First-principles data

Li$_{5}$In$_{2}$SbTe$_{2}$S$_{6}$ (P2, monoclinic) by r2SCAN+rVV10 => calculated min. direct gap 1.30 eV